Crystal  Case  Theory  Remark  hop length d over the migration barrier [Å]  Largest net host-atom displacement for the hop across the barrier [Å]  E_TS − E(shallower site) for that single hop at coarser settings [eV]  Energy barrier for that single jump from its lower-energy side at coarser settings [eV]
Zr2Al2O7 in non-crystalline form  one H2 molecule, at one cell's bottleneck, in a ring of 3 Al, 1 Zr and 4 O atoms, centred 1.64 Å from the nearest atom of the undisturbed glass, closest contact H to O 1.76 Å  r2SCAN+rVV10  a learned potential made the glass; for the intact gas, which may also react with the glass; a lower path may be missing  3.3  0.6  0.49  1.17
P-doped silica glass (PSG, atomic P/Si = 1/8, Si32P4O74 supercell)  one Cl2 molecule, at one cell's bottleneck, in a ring of 9 Si, 1 P and 10 O atoms, centred 2.17 Å from the nearest atom of the undisturbed glass, closest contact Cl to O 2.72 Å  r2SCAN+rVV10  the glass is a bond-switching model  1.9  1.1  0.25  0.46
TiSi2O6 in non-crystalline form  one Kr atom, at one cell's bottleneck, in a ring of 2 Ti, 4 Si and 6 O atoms, centred 1.86 Å from the nearest atom of the undisturbed glass, closest contact Kr to O 2.73 Å  r2SCAN+rVV10  a learned potential made the glass  6.5  0.6  1.00  2.25
Al2SiO5 in non-crystalline form  one Kr atom, at one cell's bottleneck, in a ring of 5 Al, 1 Si and 6 O atoms, centred 1.09 Å from the nearest atom of the undisturbed glass, closest contact Kr to Al 2.42 Å  r2SCAN+rVV10  a learned potential made the glass; bonds of the glass change  4.4  1.6  1.44  4.05